DFT results

## α-cristobalite SiO₂(101) surface with 4.9 single silanol groups per nm², band of the bend of OH bonded to Si (mixed with the Si-O stretch of OH bonded to Si; motion of the slab's own bonds; 2 modes per cell) at the reacting site before the step O-HfI3* + H → O-HfI2* + HI (earlier: HfI4 binds at O-H and loses I as HI), lateral cell size 1.6 nm²
r2SCAN+rVV10 results
remark: such values missed their lab check in r2SCAN+rVV10; less sure, as it couples to atoms that were held
harmonic wavenumber of the band's lowest mode: 866 cm-1
harmonic wavenumber of the band's highest mode: 881 cm-1
harmonic wavenumber (as seen by a field normal to the surface): 878 cm-1
harmonic wavenumber (as seen by a field parallel to the surface): 869 cm-1